We ran HISS+SOC on the (001) face of In2HfO5 in Cmcm, #63 (5.4 Å film) (remark: doubtful: it includes the strain energy of another functional's geometry) and found that its surface energy is 1.3 J m⁻².
When the (110) face of MgYNiCu in F-43m, #216 (11.4 Å film) is calculated with DFT (LDA) (remark: doubtful: it includes the strain energy of another functional's geometry), the surface energy is 1.5 J m⁻².